DFT results

* cubic CdZn<sub>3</sub>S<sub>4</sub> (space group P-43m, No. 215): a calculation of effective masses (r2SCAN on HSE06's structure, without spin-orbit coupling) vertical energy spacing from the valence band edge to the next band below 0.00 eV
* orthorhombic KInBr<sub>4</sub> (space group Pnna, No. 52): a calculation of effective masses (r2SCAN on HSE06's structure, without spin-orbit coupling) vertical energy spacing from the valence band edge to the next band below 0.09 eV
* MgBe2Se3 (space group Cc): a calculation of effective masses (r2SCAN on HSE06's structure, without spin-orbit coupling) vertical energy spacing from the valence band edge to the next band below 0.05 eV
* zircon-type LuVO<sub>4</sub> (space group I4<sub>1</sub>/amd, No. 141): a calculation of effective masses (r2SCAN on HSE06's structure, without spin-orbit coupling) vertical energy spacing from the valence band edge to the next band below 0.26 eV